Calculated properties

crystal, space group, case, functional, remark, result
alpha-aluminum oxide, -, "F_{O}–Y_{Al} center, charge +1, atom: Y with 8 O at 2.03 to 3.06 Å and 1 F at 2.39 Å, part of the defect", HSE06 ΔSCF on r²SCAN geometries, "such values missed their lab check, which had only other elements", core-level Y 3d binding-energy shift (relative to Y on Al's site at charge 0) 0.73 eV
hexagonal lanthana, P-3m1, "Y_{La}–H_{i} center, charge +1, atom: Y with 6 O at 2.17 to 2.55 Å and 1 H at 2.42 Å, part of the defect", HSE06 ΔSCF on r²SCAN geometries, "such values missed their lab check, which had only other elements", core-level Y 3d binding-energy shift (relative to Y on La's site at charge 0) -0.08 eV
wurtzite aluminum nitride, P6_3mc, "Y_{Al}–Zn_{Al} center, charge -1, atom: Y with 5 N at 2.15 to 2.99 Å, part of the defect", HSE06 ΔSCF on r²SCAN geometries, "such values missed their lab check, which had only other elements", core-level Y 3d binding-energy shift (relative to Y on Al's site at charge 0) -0.61 eV
anatase titanium dioxide, I4_1/amd, "Al_{Ti}–Y_{Ti} center, charge 0, atom: Y with 6 O at 2.11 to 2.28 Å, part of the defect", r²SCAN ΔSCF, "such values missed their lab check, which had only other elements", core-level Y 3d binding-energy shift (relative to Y on Ti's site at charge -1) 0.78 eV; initial-state part of the Y 3d shift (relative to Y on Ti's site at charge -1) 0.82 eV; final-state (screening) part of the Y 3d shift (relative to Y on Ti's site at charge -1) -0.04 eV
HfZrO4, Pc, "Y on Hf's site next to Y on Zr's site, polar orthorhombic phase, Hf and Zr in alternate (001) planes, charge 0, atom: Y with 8 O at 2.15 to 3.03 Å, part of the defect", HSE06 ΔSCF on r²SCAN geometries, "such values missed their lab check, which had only other elements", core-level Y 3d binding-energy shift (relative to Y on Hf's site at charge -1) 0.11 eV
cubic yttria, -, "Al_{Y}–O_{i} center, charge 0, on the Y site with 6 O at 2.25 to 2.33 Å, atom: Y with 7 O at 2.23 to 2.46 Å, 2.5 Å from the defect", PBEsol ΔSCF on r²SCAN geometries, "such values missed their lab check, which had only other elements", core-level Y 3d binding-energy shift (relative to the same site in the perfect crystal) -0.08 eV; core-level Y 3d binding-energy shift (relative to the mean over Y's sites in the perfect crystal) -0.11 eV
monoclinic zirconium dioxide, -, "Cl_{O}–Y_{Zr} center, charge 0, on the O site with 3 Zr at 2.05 to 2.16 Å, atom: Y with 6 O at 2.17 to 2.35 Å and 1 Cl at 2.69 Å, part of the defect", PBEsol ΔSCF on r²SCAN geometries, "such values missed their lab check, which had only other elements", core-level Y 3d binding-energy shift (relative to Y on Zr's site at charge -1) 0.44 eV